compound, symmetry, case, theory, remark, energy relative to the most stable terrace site [eV]
hexagonal ruthenium (Ru), P63/mmc, "adsorbed P* on the (0001) facet, P adsorbed at the A-type step (close-packed, square microfacet) of unreconstructed (01-19), steps alternating A/B, terraces 10.5 Å wide on average, 8.1 Å of step per P, coordinated to 2 Ru at the step foot, 2 at the step edge and 1 on the terrace", PBEsol, not checked against measurements, -0.85
cubic nickel monoaluminide (NiAl), Pm-3m, "adsorbed N* on the (110) facet, (5 4 -1) stepped surface, unreconstructed, step direction [1-11], terrace width 10.5 Å, one N every 9.9 Å along the step, N at the step bonding to 1 edge Al, 1 terrace Al, 1 Ni at the step base and 1 Al at the step base", r²SCAN+rVV10 on rescaled PBEsol geometries, not checked against measurements, -0.21